Simulation summary

Formula & Case & Method & Remark & Segregation energy from a substitutional site in bulk IrAl (negative if bound) (most stable site) [eV] \\
\hline
Al-site Zn at the [1-10] symmetric tilt Σ3 (112) grain boundary in CsCl-type IrAl & one solute per 0.88 nm² of boundary area & RPBE & not checked against measurements & -0.03 \\